We ran r2SCAN on Hf<sub>5</sub>Sr (space group P2/m, No. 10) (uniaxial strain ∥ [010]: +0.75%) and found that its distance from Sr to its farthest first-shell neighbor is 3.625 angstrom and its mean strain normal to the load axis is -0.153 %. We ran r2SCAN on Ti<sub>3</sub>SrBa<sub>2</sub>O<sub>9</sub> (space group Cm, No. 8) ((001) plane strained biaxially by +1%) and found that its distance from Sr to its farthest first-shell neighbor is 2.982 angstrom. We ran PBEsol on SrPbCuO3 (space group Imm2) (at 5 GPa) and found that its distance from Sr to its farthest first-shell neighbor is 2.595 angstrom and its volume change is -4.195 %. When Nb<sub>2</sub>SrC<sub>2</sub> (space group P2/m, No. 10) ((001) plane strained biaxially by -3%) is calculated with r2SCAN, the distance from Sr to its farthest first-shell neighbor is 3.795 angstrom and the ε<sub>zz</sub> (z normal to the (001) plane) is 2.167 %. When TaLaSr<sub>2</sub>As<sub>4</sub> (space group C2/m, No. 12) (uniaxial strain ∥ [010]: -0.5%) is calculated with PBE, the distance from Sr to its farthest first-shell neighbor is 3.236 angstrom and the mean strain normal to the load axis is 0.140 %. When ZrSr<sub>2</sub>O<sub>4</sub> (space group Pbam, No. 55) ((010) plane strained biaxially by -0.5%) is calculated with PBE, the distance from Sr to its farthest first-shell neighbor is 3.022 angstrom and the ε<sub>zz</sub> (z normal to the (010) plane) is 0.536 %. When Ru<sub>2</sub>SrBaO<sub>6</sub> (space group Amm2, No. 38) (uniaxial strain ∥ [100]: +1.6%) is calculated with PBEsol, the distance from Sr to its farthest first-shell neighbor is 2.609 angstrom and the mean strain normal to the load axis is -0.520 %. We ran PBEsol on NiSrOTe (space group Cmcm, No. 63) (external pressure of 6 GPa) and found that its distance from Sr to its farthest first-shell neighbor is 2.481 angstrom and its volume change is -9.269 %. When PtFeSr (space group Imma, No. 74) (uniaxial strain ∥ [100]: -2.4%) is calculated with PBEsol, the distance from Sr to its farthest first-shell neighbor is 3.436 angstrom and the mean strain normal to the load axis is 0.802 %. We ran PBE on Ti<sub>2</sub>SrBaO<sub>6</sub> (space group Amm2, No. 38) (uniaxial strain ∥ [001]: +1.5%) and found that its distance from Sr to its farthest first-shell neighbor is 3.120 angstrom and its mean strain normal to the load axis is -0.325 %. When SnTiSrBaO<sub>6</sub> (space group Pmmm, No. 47) is calculated with LDA, the distance from Sr to its farthest first-shell neighbor is 2.822 angstrom. When Hf<sub>2</sub>SrBaO<sub>6</sub> (space group Amm2, No. 38) ((001) plane strained biaxially by +1%) is calculated with LDA, the distance from Sr to its farthest first-shell neighbor is 2.921 angstrom and the ε<sub>zz</sub> (z normal to the (001) plane) is -0.699 %. We ran PBE on RhSr<sub>2</sub>O<sub>2</sub>S<sub>2</sub> (space group Imm2, No. 44) and found that its distance from Sr to its farthest first-shell neighbor is 3.428 angstrom. When Sr2BiTaO6 (space group Pmm2) (at 2 GPa) is calculated with PBEsol, the distance from Sr to its farthest first-shell neighbor is 2.996 angstrom and the volume change is -3.059 %. We ran r2SCAN on Mo<sub>4</sub>SrBa<sub>3</sub>O<sub>16</sub> (space group P1, No. 1) ((010) plane strained biaxially by +1.5%) and found that its distance from Sr to its farthest first-shell neighbor is 2.708 angstrom and its ε<sub>zz</sub> (z normal to the (010) plane) is -1.350 %. We ran r2SCAN on orthorhombic perovskite ZrSrO<sub>3</sub> (space group Pnma, No. 62) and found that its distance from Sr to its farthest first-shell neighbor is 2.907 angstrom. We ran PBE on HfAl<sub>2</sub>SrO<sub>6</sub> (space group Imm2, No. 44) (uniaxial strain ∥ [100]: -1.5%) and found that its distance from Sr to its farthest first-shell neighbor is 2.507 angstrom and its mean strain normal to the load axis is 0.330 %. We ran PBEsol on SrPbTi2O6 (space group Pmm2) (-1.5% biaxial strain in the (010) plane) and found that its distance from Sr to its farthest first-shell neighbor is 2.873 angstrom and its ε<sub>zz</sub> (z normal to the (010) plane) is 0.997 %. We ran r2SCAN on TiHfZrSr<sub>3</sub>O<sub>9</sub> (space group Amm2, No. 38) (external pressure of 6 GPa) and found that its distance from Sr to its farthest first-shell neighbor is 2.936 angstrom and its volume change is -3.170 %. We ran r2SCAN on K2Sr8Si3S5 (space group Fmm2) (at 1 GPa) and found that its distance from Sr to its farthest first-shell neighbor is 3.160 angstrom and its volume change is -3.809 %. When SrMgF4 (space group Cmc21) (-2% biaxial strain in the (001) plane) is calculated with PBE, the distance from Sr to its farthest first-shell neighbor is 2.987 angstrom and the ε<sub>zz</sub> (z normal to the (001) plane) is 2.047 %.